DFT results

Q: What does PET-OMAD-S (machine-learned potential) give for ScNbV4 in F-43m?
A: The formation energy per atom is 0.09 eV per atom.

Task: estimate the PBEsol result for ordered Ta0.75Nb0.25As in C2.
Answer: formation energy per atom -0.64 eV per atom